Computed values

[HSE] AgInTe2O8 [C2/m, no. 12]: theoretical direct gap E_g,dir = 2.028 eV
[r²SCAN] Cd2HgSeTe2 [Imm2]: theoretical direct gap E_g,dir = 0.429 eV